{"formula": "a-InGaZnO (In:Ga:Zn = 3:1:1)", "case": "O atom (bonded to 1 In, 1 Ga and 1 Zn; 3.07 Å from the defect) at an O vacancy (charge 0; the missing O was bonded to 2 In and 1 Ga; nearest metals In at 1.6 Å, Ga at 1.7 Å, In at 2.2 Å, In at 3.1 Å and Zn at 3.5 Å)", "xc": "HSE06 on r2SCAN geometries", "remark": "such values missed their lab check; a learned potential made the glass; the sign means little, as η is near 1", "nuclear quadrupole coupling constant C_Q of ¹⁷O [MHz]": 4.30}